{"compound": "interstitial H near the interface of h-BN on monolayer MoS2", "system": "3.6 Å into the h-BN from interface 2, bonded to 1 N at charge +1, bonded to 2 B at charge -1, Fermi level at the VBM of monolayer MoS2, against H2 molecules", "method": "HISS", "remark": "one site in one model; includes a wider rearrangement of the stack; not converged with the cell's size; not checked against measurements", "formation energy for a defect charge of -1 [eV]": 4.99}
{"compound": "CH₃CHOH adsorbed on Rh(111) precovered with 1.3 hfac per nm²", "system": "1.57 nm² cell, hfac: hexafluoroacetylacetonate", "method": "RPBE//rev-vdW-DF2", "remark": "the same calculation in rev-vdW-DF2 missed its lab check on clean surfaces", "ΔEf (vs. CH₄(g), H₂O(g), H₂(g)) [eV]": 2.31}
{"compound": "AlH₃Cl adspecies on the Al termination of Ni₂Al₃(101̄1)", "method": "r2SCAN+rVV10//rev-vdW-DF2", "remark": "the same calculation in rev-vdW-DF2 missed its lab check", "formation energy w.r.t. Al(s) + HCl(g) + H₂(g) [eV]": -3.19}
{"compound": "oxygen vacancy in amorphous mixed Sn–Zn oxide, metal ratio Sn:Zn = 1:2", "system": "mean over sites, Fermi level at the conduction band minimum, against ½O2", "method": "HISS", "remark": "a learned potential made the glass; not checked against measurements", "energy of formation for charge state +2 [eV]": 4.24}
{"compound": "F_O defect in a-In-Ga-Zn-O with a cation ratio of In:Ga:Zn = 1:4:1", "system": "at an O site originally bonded to Ga at 1.87 Å, Ga at 2.10 Å, In at 2.18 Å, Fermi level at the conduction band minimum, against ½F2 and ½O2", "method": "HSE06 (relaxed in HSE06)", "remark": "a learned potential made the glass; not checked against measurements; one site in one model", "energy of formation for charge state +1 [eV]": -1.56}
{"compound": "Al(EtCp)Cl adsorbed on Al/Ru-terminated RuAl(110)", "method": "RPBE//rev-vdW-DF2", "remark": "the same calculation in rev-vdW-DF2 missed its lab check; an adsorbate's ring lies on the surface, and has nearly left its metal; some starts fell apart, so it may be short-lived", "formation energy referenced to solid Al and gas-phase CH₄, HCl and H₂ [eV]": 5.82}
{"compound": "COOH on CO-precovered Mo(321) (9.0 CO/nm²)", "system": "1.11 nm² cell", "method": "r2SCAN+rVV10//rev-vdW-DF2", "remark": "the same calculation in rev-vdW-DF2 missed its lab check on clean surfaces; the layer rearranges into a higher form than its reference, and a lower one may exist; the layer has a lower arrangement that the search missed; the search may have missed a lower arrangement of the layer", "ΔEf (vs. H₂O(g), CH₄(g), H₂(g)) [eV]": 1.01, "shift in adsorption energy vs. the clean surface (positive if weaker) [eV]": 0.60}
{"compound": "BH2 adsorbed on Ru(10-15) precovered with 2.4 Me-amd per nm²", "system": "1.69 nm² cell, Me-amd: N,N'-dimethylacetamidinate", "method": "rev-vdW-DF2", "remark": "this method missed its lab check on clean surfaces", "formation energy w.r.t. BH₃(g) + H₂(g) [eV]": -2.42}
{"compound": "hydrogen interstitial near the heterointerface of an amorphous La₂O₃ film on amorphous SiO₂", "system": "3.5 Å into the amorphous SiO2 from interface 2, bonded to 1 O at charge +1, bonded to 1 Si at charge -1, Fermi level at the VBM of amorphous La2O3, against H2 molecules", "method": "DFT (r2SCAN)", "remark": "one site in one model; not checked against measurements", "formation energy for a defect charge of 0 [eV]": 2.30}
{"compound": "Si_Hf defect near the interface between amorphous HfO₂ and the amorphous In₃GaZn₂O₈ beneath it", "system": "0.2 Å into the amorphous In3GaZn2O8 from interface 1, at a site bonded to 6 O, Fermi level at the VBM of amorphous In3GaZn2O8, against Si and hcp Hf", "method": "DFT (r2SCAN)", "remark": "one site in one model; includes a wider rearrangement of the stack; not checked against measurements", "formation energy for a defect charge of 0 [eV]": 2.87}
{"compound": "N_O defect near the interface between amorphous Al₂O₃ and the amorphous InGaZn₄O₇ beneath it", "system": "1.0 Å into the amorphous InGaZn4O7 from interface 1, at a site bonded to 1 Al + 2 Ga + 1 Zn, Fermi level at the VBM of amorphous InGaZn4O7, against N2 molecules and O2 molecules", "method": "DFT (r2SCAN)", "remark": "one site in one model; includes a wider rearrangement of the stack; not checked against measurements", "formation energy for a defect charge of +3 [eV]": 3.34, "formation energy for a defect charge of +2 [eV]": 3.50, "formation energy for a defect charge of +1 [eV]": 4.22}
{"compound": "Si vacancy near the interface of nitrided SiO2 on Si(110)", "system": "2.7 Å into the Si from interface 1, at a site bonded to 4 Si, Fermi level at the VBM of Si, against Si", "method": "hybrid DFT (HSE06)", "remark": "one site in one model; a nearby site is lower; a lower state of another sort isn't counted; not checked against measurements", "formation energy for a defect charge of -2 [eV]": 5.48}